Compound & Symmetry & Case & Functional & Remark & Result \\
\hline
Mo & Im-3m & in shear on (112) along [-1-11], other stresses relaxed & r2SCAN & - & d(Mo–Mo) (most elongated Mo–Mo bond, shear strain γ = 0%) 3.151 angstrom; d(Mo–Mo) (most elongated Mo–Mo bond, shear strain γ = 1.4%) 3.169 angstrom; d(Mo–Mo) (most elongated Mo–Mo bond, shear strain γ = 3.5%) 3.197 angstrom; d(Mo–Mo) (most elongated Mo–Mo bond, shear strain γ = 7%) 3.247 angstrom; d(Mo–Mo) (most elongated Mo–Mo bond, shear strain γ = 10.5%) 3.301 angstrom; d(Mo–Mo) (most elongated Mo–Mo bond, shear strain γ = 14%) 3.357 angstrom \\
interstitial O in amorphous Ga-Zn-O with an Ga/Zn atomic ratio of 1/2 & - & at a site where it rests at charge 0 as a peroxide ion, with O bonded to Zn at 1.97 Å, Zn at 2.04 Å, Zn at 2.20 Å, and O bonded to Zn at 2.01 Å, Ga at 2.20 Å, Zn at 2.50 Å & HSE06 & a learned potential made the glass; not checked against measurements, and a related check on crystals missed; a single hole may be bound too weakly; one site in one model & (0/−1) CTL below the CBM 0.63 eV; (0/−1) CTL above the VBM 2.17 eV \\
amorphous InGaZnO4 of low density (5.53 g/cm³) & - & O atom (bonded to 1 Ga and 2 Zn; 2.84 Å from the defect) at interstitial H (charge -1; as H on metal; nearest metals Ga at 1.6 Å, Zn at 1.7 Å, Ga at 3.1 Å, Ga at 3.1 Å and Ga at 3.1 Å) & r2SCAN & not checked against measurements; a learned potential made the glass; usually not the lowest form at this charge; without the cell's charged background, about 0.2 eV higher per unit of positive charge; with the core hole its sign may differ & initial-state oxygen 1s core-electron binding energy minus its mean value in the film without defects -0.45 eV; initial-state contribution to the O 1s binding energy shift, referenced to the same atom with no defect present -0.33 eV \\
amorphous In-Ga-Zn-O (In:Ga:Zn = 1:1:4) & - & O atom (neighbours Ga at 1.85 Å (which has 4 O), Zn at 1.99 Å (4 O), Zn at 2.06 Å (4 O), Zn at 2.40 Å (4 O); 2.82 Å from the defect) at an O vacancy (charge 0; the missing O was bonded to 2 Ga and 1 Zn; nearest metals Ga at 1.4 Å, Ga at 1.6 Å, Zn at 1.7 Å, Ga at 3.1 Å and Ga at 3.5 Å) & r2SCAN & not checked against measurements; a learned potential made the glass; with the core hole its sign may differ & initial-state oxygen 1s core-electron binding energy minus its mean value in the film without defects 0.10 eV; initial-state contribution to the O 1s binding energy shift, referenced to the same atom with no defect present 0.36 eV \\
bare Cu(111) & - & bis(ethylcyclopentadienyl)ruthenium adsorbed on a full inhibitor layer of butylamine (bound by BuNH2 → C4H10N* + ½ H2; 6.1 per nm²), less one molecule per cell,, 1.48 nm² cell & r2SCAN+rVV10 & not checked against measurements & adsorption energy for molecular (undissociated) adsorption, negative if favorable -0.73 eV \\
clean (100) surface of TiN & - & tetrakis(dimethylamido)hafnium adsorbed, slab cell with a surface area of 1.16 nm² & transition-state theory on rev-vdW-DF2//r2SCAN+rVV10 & not checked against measurements & k$_B$ T² d ln k$_{des}$/dT for molecular desorption at 250 °C 2.41 eV; log10 of the rate coefficient for molecular desorption in s⁻¹ at 150 °C -5.1; log10 of the rate coefficient for molecular desorption in s⁻¹ at 250 °C 0.4; log10 of the rate coefficient for molecular desorption in s⁻¹ at 350 °C 4.1; log10 of the rate coefficient for molecular desorption in s⁻¹ at 450 °C 6.7 \\
amorphous HfO$_2$ film surface carrying 6.7 fluorine atoms per nm² & - & reaction Hf* + 4 F* + 2 HCl(g) → Hf vacancy + HfF2Cl2(g) + 2 HF(g) at a top Hf atom (originally bonded to 5 F and 1 O), A = 1.19 nm² per surface cell & r2SCAN+rVV10 & this method missed its lab check on which materials etch; one patch of a glass that a learned potential made; the surface is metastable, as it has a lower form & ΔE$_{rxn}$ per atom removed (overall reaction) 4.68 eV \\
amorphous Al2O3 with 7.2 OH per nm² & - & reaction O-H* + MoO2Cl2 → O-MoO2Cl* + HCl at a full inhibitor layer of acetic acid (bound by AcOH + OH* → C2H3O2* + H2O; 5.4 per nm²), less one molecule per cell,, 1.11 nm² cell & ωB97M-V//r2SCAN+rVV10 & not checked against measurements; one patch of a glass that a learned potential made; the reference layer relaxed to a lower form; the slab has a lower form & E$_{TS}$ − E(separated reactants) 0.31 eV; E$_a$ from the adsorbed state 1.50 eV; reaction energy before product desorption, relative to the separated reactants -0.28 eV; E(separated products) − E(separated reactants) 0.17 eV \\
Ir6 cluster adsorbed on clean RuO$_2$(110) & - & lowest-energy geometry found, no chemical reaction with the support & RPBE & the same calculation in r2SCAN+rVV10 missed its lab check; rests on an intact structure that is metastable against reacting with the surface; the slab's magnetism may be an artefact & energy gain per atom on clustering of isolated adatoms (positive if clustering is favorable) 1.40 eV; reaction energy for cluster(N) → cluster(N−1) + isolated adatom, all adsorbed 1.62 eV; splitting energy into 4-atom + 2-atom adsorbed clusters 3.05 eV \\
silver adatom on palladium (100) & - & - & transition-state theory on RPBE with PBEsol's prefactor & the same calculation in r2SCAN+rVV10 missed its lab check on barriers; the slab's magnetism may be an artefact & single-path hopping rate in the most favourable direction at 25 °C 390000 s⁻¹; single-path hopping rate in the most favourable direction at 100 °C 9.1e+06 s⁻¹; single-path hopping rate in the most favourable direction at 250 °C 3.3e+08 s⁻¹; single-path hopping rate in the most favourable direction at 400 °C 2.5e+09 s⁻¹ \\
α-quartz SiO2 & P3221 & Zr on Si's site next to interstitial O, charge +2, spin 1, about C1 symmetry, nucleus: O with 1 O at 1.22 Å, part of the defect and with the most spin & HSE06 & - & principal component of A(¹⁷O) with the smallest absolute value 72.7 MHz; ¹⁷O A-tensor eigenvalue of intermediate magnitude -87.4 MHz; principal component of A(¹⁷O) with the largest absolute value -103 MHz; core contribution to the ¹⁷O Fermi contact term 91.1 MHz \\
amorphous In-Ga-Zn-O (In:Ga:Zn = 2:1:2) & - & O atom (bonded to 1 In and 2 Zn at 1.87 to 2.08 Å), sample 4, generated by quenching, no defect introduced & r2SCAN with semicore states & such values missed their lab check; a learned potential made the glass & ¹⁷O C_Q 4.27 MHz \\
electron-impact cracking of SiH$_2$Cl gas to SiHCl⁺ + H + 2e⁻ & - & - & CCSD(T)//ωB97X-D3(BJ) & not checked against measurements & thermochemical threshold at 0 K 11.66 eV \\
beta-trisilicon tetranitride & P6$_3$/m, #176 & Si vacancy defect (VSi), total magnetic moment 2 μB for q = 0 and 1 μB for q = -1 & HSE06 & - & ΔQ (0/-1) 1.01 amu^½ Å; maximum displacement of any atom between the q = 0 and q = -1 geometries 0.10 angstrom \\
Nb$_5$Ge$_3$B & P6$_3$/mcm, #193 & structure optimized with r2SCAN & r2SCAN & - & ballistic conductance per unit area across the (0001) plane 0.542 ×10¹⁵ S/m²; ballistic conductance per unit area across the (10$\bar{1}$0) plane 0.435 ×10¹⁵ S/m²; ballistic conductance per unit area across the (11$\bar{2}$0) plane 0.437 ×10¹⁵ S/m²; ballistic conductance per unit area across the (10$\bar{1}$1) plane 0.490 ×10¹⁵ S/m² \\
O diffusion along the Σ13 (31-40)[0001] symmetric tilt grain boundary in hcp Ru & - & - & RPBE & the same calculation in r2SCAN missed its lab check & total activation energy for diffusion along [0001] 0.78 eV; total activation energy for diffusion along [5$\bar{7}$20] 1.52 eV; minimum activation energy over directions, referenced to bulk diffusion -0.21 eV; effective boundary activation energy with segregation, Q$_{gb}$ + E$_{seg}$, minus the bulk activation energy (lowest-Q direction) -1.93 eV \\